DFT results

With SevenNet-l3i5 (machine-learned potential), we obtain for tetragonal Ga₂SiSe (space group I-42d, #122) (+1% biaxial strain in the (100) plane, other dimensions held) an energy relative to the unstrained cell of 1.961 meV/atom and a mean in-plane stress, positive in tension of 1.245 GPa.